Simulation summary

Formula & Symmetry & Theory & Volume [Å³/atom] \\
\hline
W3Re3Si2N6 & P3m1 & r2SCAN & 11.3 \\